Compound, Functional, Remark, Result
P63/mmc Ti(10-10) on Immm Rb2PtS2(011), r²SCAN+rVV10 with HSE06 band edges, this method failed a lab check: a barrier's change between two metals on one substrate, Schottky barrier Φ_n 0.351 eV; Schottky barrier Φ_p 2.06 eV
WSe2/MoS2 heterobilayer, r²SCAN+rVV10 with HSE06 band edges, this method failed a lab check: barrier for holes, valence band offset (MoS2 relative to WSe2) -0.993 eV
PbO on phosphorene, r²SCAN+rVV10 with HSE06 band edges, this method failed a lab check: barrier for holes, valence band offset (phosphorene relative to PbO) 0.195 eV
P21/m HfSe3(001) on Fm-3m BaO(100), r²SCAN+rVV10, -, work per unit area to separate the interface into two free surfaces 0.414 J m⁻²; minimum distance across the interface d_min 3.58 Å; interfacial dipole energy 1.48 eV